formula & system & method & remark & result \\
\hline
bond-switching model of amorphous SiO$_{2}$ at normal density & one HCl molecule & rev-vdW-DF2 on r²SCAN+rVV10 geometries & not checked against measurements; the glass is a bond-switching model & solution energy at the lowest site (from the free gas, negative if bound, median over 5 cells) -0.39 eV \\
CuBr(110) & 1.78 nm² cell & r²SCAN+rVV10 & the whole slab distorted, so it may not be the real surface & highest occupied level of the slab (relative to vacuum) -5.33 eV; lowest unoccupied level of the slab (relative to vacuum) -3.91 eV \\
clean Rh(111) & band of the antisymmetric Rh-O stretch of O bonded to three Rh (4 modes per cell) at the reacting site after the step O2 → O* + O* (O2 dissociates at its O-O bond), 1.0 nm² cell & rev-vdW-DF2 & not checked against measurements; the product may have lower forms & infrared intensity (per cell, field normal to the surface) 0.0 km/mol \\
dissociation of adsorbed Si$_{3}$H$_{8}$ into SiH$_{3}$SiH$_{2}$SiH$_{2}$* and H* on Si-terminated CoSi$_{2}$(111) bearing 6.3 CH$_{2}$CHCH$_{2}$ per nm² & 1.12 nm² cell & optB88-vdW//rev-vdW-DF2 & not checked against measurements; the surface itself rearranges; the layer rearranges into a higher form than its reference, and a lower one may exist; an adsorbed state may be short-lived; the search may have missed a lower arrangement of the layer & reaction energy (each species adsorbed separately) 1.08 eV \\
half-SH, half-H terminated Ge(100)-(2×1) surface (one of each per dimer, every SH on the same side of the row) & etch step (*Ge)2(*GeH)Ge(SH) + HF(g) + HF(g) → (*Ge)(*GeH)GeF(SH) + *GeH + HF(g) (HF breaking the Ge-Ge back bond, with a second HF as the proton's relay), at a site where one Ge atom starts bonded to S at 2.26, Ge at 2.45, Ge at 2.46, Ge at 2.50 Å, 1.28 nm² cell & ωB97M-V//r²SCAN+rVV10 & r2SCAN+rVV10 missed its lab check on barriers & activation barrier (from the adsorbed state) 1.71 eV; transition-state energy (relative to the separated reactants) 0.78 eV; reverse barrier (from the adsorbed products) 0.73 eV \\
a free-standing (-111) film of 6 cation layers cut from monoclinic (P21/c) Hf0.5Zr0.5O2 & Hf and Zr in alternate planes, bare, doped with 1 Ce for Hf per 44 Å² cell, dopants in the outermost cation layer & LDA on r²SCAN+rVV10 geometries & the same calculation in r2SCAN+rVV10 missed its lab check & segregation energy from the film's middle (negative if favorable) -1.009 eV per Ce \\
the reactant complex of the gas-phase oxidative addition Rh(acac) + HBr → RhH(acac)Br & triplet; acac: acetylacetonate & r²SCAN-D4//ωB97X-D3(BJ) & not checked against measurements; a ground state's spin is unsure & enthalpy at 298 K relative to the separated reactants -74.4 kJ/mol \\
amorphous gallium-zinc oxide (5:1 Ga:Zn) & Ga atom (bonded to 3 O and 1 H; to 4 O without the defect; 1.74 Å from the defect) at an O vacancy holding one H (charge +1; as H on metal; the missing O was bonded to 2 Ga and 1 Zn; nearest metals Ga at 2.0 Å, Ga at 2.0 Å, Zn at 2.6 Å, Ga at 3.1 Å and Ga at 3.3 Å) & LAK on r²SCAN geometries & such values missed their lab check; a learned potential made the glass & quadrupole coupling C_Q of ⁷¹Ga 26.5 MHz \\
single Ni adatom on 1.5% biaxially tensile-strained Cu(110) & - & transition-state theory on RPBE with r²SCAN+rVV10's prefactor & not checked against measurements; the adatom is metastable, as it's lower once it enters or rearranges the surface; the prefactor is assumed, and may be tenfold off & rate per path of exchange with a surface atom (25 °C) 1.2e+07 s⁻¹; rate per path of exchange with a surface atom (100 °C) 1.4e+08 s⁻¹; rate per path of exchange with a surface atom (250 °C) 2.4e+09 s⁻¹; rate per path of exchange with a surface atom (400 °C) 1.2e+10 s⁻¹ \\
Cl-decorated V_N near the interface between SiO$_{2}$ and the polar GaN surfaces & 1.3 Å into the GaN from interface 1, the Ga face, (0001), of GaN against SiO2 & HSE06 hybrid DFT & one site in one model; the defect moves or rebonds away from this site; not checked against measurements & binding energy (positive if bound) relative to a free Cl atom (charge +1 before and after) 1.83 eV \\
clean Co(0001) & ordered monolayer of the carboxylic acid C11H5F17O2 (R-COOH → RCOO* + ½ H2, R = 1H,1H,2H,2H-perfluorodecyl), 3.81 molecules per nm², 2 per cell & rev-vdW-DF2 & not checked against measurements & reaction energy per molecule (from the uncoated surface and the gas, negative if favourable) -1.64 eV; reaction energy per area (from the uncoated surface and the gas, negative if favourable) -6.2 eV/nm²; work function of the uncoated surface 5.23 eV \\
single selenium atom on a pristine suspended single-layer 1H-MoS$_{2}$ membrane & - & rev-vdW-DF2 on r²SCAN+rVV10 geometries & r2SCAN+rVV10 missed the one such barrier measured; bonds of the sheet break open; the guest pulls one of the sheet's atoms from its place; the atom probably desorbs more easily than it passes; partly strain, at r2SCAN+rVV10's lattice constant & barrier to pass through the sheet from where it lands 6.61 eV \\